Calculated properties

Within HISS + one-dimensional multiphonon theory with HSE06 coupling, a C-for-N substitution complexed with a B-for-Si substitution in β-Si$_3$N$_4$ (P6$_3$/m) (N site in a shell of 3 Si, mean radius 1.74 Å, charge states -1 and -2 with net moments of 1 μB and 0 μB respectively, the -1 state being metastable) (remark: the pair isn't bound at some charges; from an extrapolated curve; other routes probably dominate; such values missed their lab check badly, and real capture can be far faster) is found to have a direct multiphonon capture cross-section at 300 K (hole capture at charge -2) of 1e-24 cm². Within DD-r2SCAN + one-dimensional multiphonon theory with HSE06 coupling, a Co-for-Ti substitution in rutile (TiO$_2$) (total magnetic moment 4 μB for q = -1 and 3 μB for q = -2) (remark: the spin is unsure; depends on the cell's size; the host also self-traps holes; other routes probably dominate; depends on where the coupling is taken; such values missed their lab check badly, and real capture can be far faster) is found to have a direct multiphonon capture cross-section at 300 K (hole capture at charge -2) of 1.3e-19 cm². An O-site vacancy complexed with a Ga-for-Hf substitution in ordered Hf$_{0.5}$Zr$_{0.5}$O$_2$ (Pc) (on the O sublattice with 2 Hf and 1 Zr neighbours, average bond length 2.11 Å, total magnetization 0 μB for q = -1 and 1 μB for q = -2) was studied in r2SCAN + one-dimensional multiphonon theory with HSE06 coupling (remark: such values missed their lab check badly, and real capture can be far faster), where its direct multiphonon capture cross-section at 300 K (electron capture at charge -1) equals 3.3e-18 cm². Within HSE06 + one-dimensional multiphonon theory, a Ca-for-Ga substitution complexed with a Be-for-Ga substitution in wurtzite GaN (total magnetic moment 1 μB for q = +1 and 0 μB for q = 0) (remark: such values missed their lab check badly, and real capture can be far faster) is found to have a direct multiphonon capture cross-section at 300 K (hole capture at charge 0) of 4.9e-16 cm², a direct multiphonon capture cross-section at 150 K (hole capture at charge 0) of 3.6e-16 cm², a direct multiphonon capture cross-section at 450 K (hole capture at charge 0) of 6.2e-16 cm², a direct multiphonon capture coefficient at 300 K (hole capture at charge 0) of 4.9e-09 cm³/s and an activation energy of the capture cross-section near 300 K (hole capture at charge 0) of 0.02 eV. A Fe-for-Si substitution in Si$_2$N$_2$O (Cmc2$_1$) (total magnetic moment 3 μB for q = +1 and 4 μB for q = 0) was studied in HISS + one-dimensional multiphonon theory with HSE06 coupling (remark: the spin is unsure; near or past the s-wave limit, so it only shows fast capture; such values missed their lab check badly, and real capture can be far faster), where its direct multiphonon capture cross-section at 300 K (hole capture at charge 0) equals 2.4e-14 cm². A Fe-for-Zr substitution in monoclinic ZrO$_2$ (P2$_1$/c) (total magnetic moment 4 μB for q = 0 and 5 μB for q = -1) was studied in r2SCAN + one-dimensional multiphonon theory with HSE06 coupling (remark: the spin is unsure; the host also self-traps holes; from an extrapolated curve; near or past the s-wave limit, so it only shows fast capture; such values missed their lab check badly, and real capture can be far faster), where its direct multiphonon capture cross-section at 300 K (hole capture at charge -1) equals 2.7e-14 cm². Mg on Si's site next to a vacancy of Si in 4H-SiC (P63mc) (on the hexagonal site of Si and the quasi-cubic site of Si, net spin 2 μB at charge -2 and 3 μB at charge -3) was studied in r2SCAN + one-dimensional multiphonon theory with HSE06 coupling (remark: the same atoms are lower as another defect; the spin is unsure; may be a broken-symmetry spin state; the pair isn't bound at some charges; other routes probably dominate; such values missed their lab check badly, and real capture can be far faster), where its direct multiphonon capture cross-section at 300 K (electron capture at charge -2) equals 9.3e-23 cm² and its direct multiphonon capture cross-section at 300 K (hole capture at charge -3) equals 4.1e-24 cm². B on N's site in BN (F-43m) (net spin 1 μB at charge +1 and 2 μB at charge 0) was studied in HISS + one-dimensional multiphonon theory with HSE06 coupling (remark: the spin is unsure; a lower electronic state was found; from an extrapolated curve; other routes probably dominate; such values missed their lab check badly, and real capture can be far faster), where its direct multiphonon capture cross-section at 300 K (electron capture at charge +1) equals 1.8e-24 cm². Within r2SCAN + one-dimensional multiphonon theory with HSE06 coupling, N on O's site next to a vacancy of Ga in β-Ga2O3 (C2/m) (on the Ga site with 4 O neighbours at a mean 1.84 Å and the O site with 3 Ga neighbours at a mean 1.87 Å, net spin 1 μB at charge -1 and 0 μB at charge -2, in a metastable form at charge -1) (remark: one charge is never the lowest (negative U); the host also self-traps holes; from an extrapolated curve; near or past the s-wave limit, so it only shows fast capture; depends on where the coupling is taken; such values missed their lab check badly, and real capture can be far faster) is found to have a direct multiphonon capture cross-section at 300 K (hole capture at charge -2) of 1.1e-12 cm². Within DD-r2SCAN + one-dimensional multiphonon theory with HSE06 coupling, Ag on In's site in zinc-blende InP (F-43m) (net spin 2 μB at charge 0 and 1 μB at charge -1) (remark: from an extrapolated curve; other routes probably dominate; such values missed their lab check badly, and real capture can be far faster) is found to have a direct multiphonon capture cross-section at 300 K (hole capture at charge -1) of 3.2e-16 cm². Sn on Si's site next to Zn on Si's site in diamond cubic Si (Fd-3m) (net spin 1 μB at charge -1 and 0 μB at charge -2) was studied in HSE06 + one-dimensional multiphonon theory (remark: such values missed their lab check badly, and real capture can be far faster), where its direct multiphonon capture cross-section at 300 K (electron capture at charge -1) equals 1.6e-17 cm², its direct multiphonon capture cross-section at 150 K (electron capture at charge -1) equals 6.9e-18 cm², its direct multiphonon capture cross-section at 450 K (electron capture at charge -1) equals 2.1e-17 cm², its direct multiphonon capture coefficient at 300 K (electron capture at charge -1) equals 3.3e-10 cm³/s and its activation energy of the capture cross-section near 300 K (electron capture at charge -1) equals 0.02 eV. An O-site vacancy complexed with a F-for-O substitution in α-Al$_2$O$_3$ (R$\bar{3}$c) (total magnetic moment 0 μB for q = -1 and 1 μB for q = -2) was studied in DD-r2SCAN + one-dimensional multiphonon theory with HSE06 coupling (remark: a lower electronic state was found; the same atoms are lower as another defect; such values missed their lab check badly, and real capture can be far faster), where its direct multiphonon capture cross-section at 300 K (electron capture at charge -1) equals 3.6e-17 cm². An In-site vacancy complexed with a Sn-for-In substitution in bixbyite In$_2$O$_3$ (6-fold O-coordinated In site (mean distance 2.18 Å) and 6-fold O-coordinated In site (mean distance 2.19 Å), total magnetic moment 1 μB for q = +1 and 0 μB for q = 0) was studied in HSE06 + one-dimensional multiphonon theory (remark: one charge is never the lowest (negative U); a lower electronic state was found; other routes probably dominate; such values missed their lab check badly, and real capture can be far faster), where its direct multiphonon capture cross-section at 300 K (electron capture at charge +1) equals 1.6e-18 cm², its direct multiphonon capture cross-section at 150 K (electron capture at charge +1) equals 5.2e-19 cm², its direct multiphonon capture cross-section at 450 K (electron capture at charge +1) equals 2.6e-18 cm², its direct multiphonon capture coefficient at 300 K (electron capture at charge +1) equals 4e-11 cm³/s and its activation energy of the capture cross-section near 300 K (electron capture at charge +1) equals 0.04 eV. Antisite Zn on the Ga sublattice complexed with a N-for-O substitution in InGaZnO$_4$ (P2/m) (ordered-cation model, O site with local environment Ga×2, Zn×2, mean 2.03 Å, N↑ − N↓ equivalent to 1 μB at q = -1 and 0 μB at q = -2) was studied in HISS + one-dimensional multiphonon theory with HSE06 coupling (remark: the pair isn't bound at some charges; such values missed their lab check badly, and real capture can be far faster), where its direct multiphonon capture cross-section at 300 K (electron capture at charge -1) equals 3.5e-18 cm². A Hg-for-Ge substitution in tetragonal GeO$_2$ (total magnetic moment 2 μB for q = 0 and 1 μB for q = -1) was studied in r2SCAN + one-dimensional multiphonon theory with HSE06 coupling (remark: from an extrapolated curve; such values missed their lab check badly, and real capture can be far faster), where its direct multiphonon capture cross-section at 300 K (electron capture at charge 0) equals 7.7e-19 cm². H in an interstitial position complexed with a N-for-O substitution in wurtzite ZnO (P6$_3$mc) (spin state with total moment 1 μB for defect charge +1 and 0 μB for defect charge 0, metastable form of the defect at charge +1) was studied in HSE06 + one-dimensional multiphonon theory (remark: other routes probably dominate; such values missed their lab check badly, and real capture can be far faster), where its direct multiphonon capture cross-section at 300 K (electron capture at charge +1) equals 3.9e-23 cm², its direct multiphonon capture cross-section at 150 K (electron capture at charge +1) equals 2e-24 cm², its direct multiphonon capture cross-section at 450 K (electron capture at charge +1) equals 4.6e-22 cm², its direct multiphonon capture coefficient at 300 K (electron capture at charge +1) equals 9.1e-16 cm³/s and its activation energy of the capture cross-section near 300 K (electron capture at charge +1) equals 0.15 eV. Within HISS + one-dimensional multiphonon theory with HSE06 coupling, Ge on Cd's site in zinc-blende CdTe (F-43m) (net spin 1 μB at charge +1 and 0 μB at charge 0) (remark: other routes probably dominate; depends on where the coupling is taken; such values missed their lab check badly, and real capture can be far faster) is found to have a direct multiphonon capture cross-section at 300 K (hole capture at charge 0) of 5.8e-22 cm². Within r2SCAN + one-dimensional multiphonon theory with HSE06 coupling, H in an interstitial position in zinc blende AlAs (total magnetic moment 1 μB for q = 0 and 0 μB for q = -1) (remark: one charge is never the lowest (negative U); from an extrapolated curve; such values missed their lab check badly, and real capture can be far faster) is found to have a direct multiphonon capture cross-section at 300 K (electron capture at charge 0) of 5.4e-16 cm². A Bi-for-Al substitution in rhombohedral LaAlO$_3$ (R$\bar{3}$c) (total magnetic moment 1 μB for q = +1 and 0 μB for q = 0) was studied in HISS + one-dimensional multiphonon theory with HSE06 coupling (remark: one charge is never the lowest (negative U); other routes probably dominate; such values missed their lab check badly, and real capture can be far faster), where its direct multiphonon capture cross-section at 300 K (electron capture at charge +1) equals 3.1e-23 cm². Within HISS + one-dimensional multiphonon theory with HSE06 coupling, an O-site vacancy complexed with a F-for-O substitution in quartz (SiO$_2$) (P3$_2$21) (spin state with total moment 1 μB for defect charge 0 and 0 μB for defect charge -1, metastable form of the defect at charge 0) (remark: it has rearranged away from the named sites; one vibration describes it poorly; from an extrapolated curve; other routes probably dominate; such values missed their lab check badly, and real capture can be far faster) is found to have a direct multiphonon capture cross-section at 300 K (hole capture at charge -1) of 1.2e-21 cm². An Ag-for-Zn substitution in zinc blende ZnS (total magnetic moment 2 μB for q = +1 and 1 μB for q = 0) was studied in HISS + one-dimensional multiphonon theory with HSE06 coupling (remark: such values missed their lab check badly, and real capture can be far faster), where its direct multiphonon capture cross-section at 300 K (hole capture at charge 0) equals 8.2e-15 cm². A Sn-site vacancy in rutile SnO$_2$ (P4$_2$/mnm) (spin state with total moment 1 μB for defect charge -1 and 2 μB for defect charge -2, metastable form of the defect at charge -1) was studied in DD-r2SCAN + one-dimensional multiphonon theory with HSE06 coupling (remark: may be a broken-symmetry spin state; one charge is never the lowest (negative U); the carrier changes its orbital on the way; from an extrapolated curve; other routes probably dominate; such values missed their lab check badly, and real capture can be far faster), where its direct multiphonon capture cross-section at 300 K (hole capture at charge -2) equals 1e-17 cm². Within DD-r2SCAN + one-dimensional multiphonon theory with HSE06 coupling, Fe in an interstitial position in monoclinic HfO$_2$ (total magnetic moment 3 μB for q = +3 and 4 μB for q = +2) (remark: a lower electronic state was found; the host also self-traps holes; the repulsion is overstated; such values missed their lab check badly, and real capture can be far faster) is found to have a direct multiphonon capture cross-section at 300 K (hole capture at charge +2) of 4.6e-21 cm². An Ir-for-Ga substitution in zinc blende GaAs (F$\bar{4}$3m) (total magnetic moment 0 μB for q = +2 and 1 μB for q = +1) was studied in DD-r2SCAN + one-dimensional multiphonon theory with HSE06 coupling (remark: such values missed their lab check badly, and real capture can be far faster), where its direct multiphonon capture cross-section at 300 K (hole capture at charge +1) equals 2.9e-15 cm². Within DD-r2SCAN + one-dimensional multiphonon theory with HSE06 coupling, an Os-for-Al substitution in wurtzite AlN (total magnetic moment 3 μB for q = -2 and 2 μB for q = -3) (remark: depends on where the coupling is taken; such values missed their lab check badly, and real capture can be far faster) is found to have a direct multiphonon capture cross-section at 300 K (electron capture at charge -2) of 2.8e-19 cm². Within r2SCAN + one-dimensional multiphonon theory with HSE06 coupling, an O interstitial in rock salt MgO (total magnetic moment 0 μB for q = 0 and 1 μB for q = -1) (remark: one charge is never the lowest (negative U); other routes probably dominate; such values missed their lab check badly, and real capture can be far faster) is found to have a direct multiphonon capture cross-section at 300 K (hole capture at charge -1) of 6.8e-18 cm².